DFT results

Cd2ZnS3 (Imm2), electrons by HSE06 + spin-orbit coupling => (PF/τ)_max (300 K) 1.7 ×10¹⁰ W/(m K² s), (PF/τ)_max (600 K) 4.7 ×10¹⁰ W/(m K² s), (PF/τ)_max (900 K) 8.5 ×10¹⁰ W/(m K² s)
CsHSi2O5 (Pnma), electrons by HSE06 + spin-orbit coupling => (PF/τ)_max (300 K) 2.9 ×10¹⁰ W/(m K² s), (PF/τ)_max (600 K) 8.5 ×10¹⁰ W/(m K² s), (PF/τ)_max (900 K) 15 ×10¹⁰ W/(m K² s)
Ti2Ni2GaSb (I-42d) by DFT (r2SCAN) => largest longitudinal piezoelectric stress constant 0.47 C/m2, max. longitudinal piezo coefficient d 2.8 pC/N, max. shear d coefficient 5.3 pC/N, magnitude of the piezoelectric charge constant under hydrostatic pressure 0.0 pC/N, maximum longitudinal piezoelectric voltage coefficient g33* 11.1 mV m/N, largest electromechanical coupling k_t² 0.3 %
Ca10Si3O12(SO4)3F2 (P-6) by DFT (r2SCAN) => position of the strongest infrared absorption band 913 cm⁻¹, highest infrared intensity among the vibrational modes 4089 km/mol, combined IR intensity of all vibrational modes 24976 km/mol, highest polar longitudinal optical phonon frequency 1189 cm⁻¹
GaTiSbO6 (P42nm), electrons by r2SCAN + spin-orbit coupling => S at carrier concentration 1e+18 cm⁻³ and T = 600 K -621 μV K⁻¹, S at carrier concentration 1e+19 cm⁻³ and T = 600 K -424 μV K⁻¹, S at carrier concentration 1e+20 cm⁻³ and T = 600 K -234 μV K⁻¹, S at carrier concentration 1e+21 cm⁻³ and T = 600 K -94 μV K⁻¹
ZnPtTeO6 (P-31c), at 600 K by DFT (r2SCAN) => κph 4.6 W/mK, lattice thermal conductivity κl in the absence of isotopic disorder 4.7 W/mK, lattice thermal conductivity κL for 100 nm grains 3.6 W/mK, lattice thermal diffusivity 1.4 mm²/s, constant-volume volumetric heat capacity ρc_v 3.35 MJ/(m³ K), heat-capacity-weighted relative anharmonic linewidth (% of phonon frequency) 2.9
AgInSeS (I212121), holes by r2SCAN + spin-orbit coupling (remark: The undoped crystal's own electrons and holes change the coefficient by 10 μV/K or more up to 10¹⁸ per cm³ at 600 K and up to 10¹⁹ at 900 K, and the second set's often at heavier doping and lower temperature too. Those values, of which some even have their sign reversed, hang on the gap, and on giving electrons and holes the same relaxation time. r2SCAN usually makes a gap too narrow. HSE06 gives these bands a gap of 1.23 eV) => (PF/τ)_max (300 K) 9.1 ×10¹⁰ W/(m K² s), (PF/τ)_max (600 K) 28 ×10¹⁰ W/(m K² s), (PF/τ)_max (900 K) 42 ×10¹⁰ W/(m K² s)
NiAlCr4S8 (F-43m), at a temperature of 300 K by DFT (r2SCAN) => frequency ω at which the normalized cumulative κL of 100 nm grains reaches 50% 85 cm⁻¹, frequency ω at which the normalized cumulative κL of 100 nm grains reaches 90% 199 cm⁻¹
ScAs3O9 (Cc) by DFT (r2SCAN) (remark: without LO-TO splitting) => highest-frequency Γ mode without LO–TO splitting 1025 cm⁻¹
Nb9VO25 (I-4) by DFT (r2SCAN) => dNN(V–O) 1.71 Å, dNN(Nb–O) 1.79 Å
HgP2 (Pna21) by DFT (r2SCAN) => P rms displacement ⟨u²⟩^(1/2) per Cartesian component at 0 K 4.9 pm, P rms displacement ⟨u²⟩^(1/2) per Cartesian component at 300 K 9.2 pm, Hg rms displacement ⟨u²⟩^(1/2) per Cartesian component at 0 K 4.1 pm, Hg rms displacement ⟨u²⟩^(1/2) per Cartesian component at 300 K 13.0 pm
HfZrGe2O8 (I-4m2), electrons by r2SCAN + spin-orbit coupling => S at carrier concentration 1e+18 cm⁻³ and T = 900 K -588 μV K⁻¹, S at carrier concentration 1e+19 cm⁻³ and T = 900 K -392 μV K⁻¹, S at carrier concentration 1e+20 cm⁻³ and T = 900 K -212 μV K⁻¹, S at carrier concentration 1e+21 cm⁻³ and T = 900 K -110 μV K⁻¹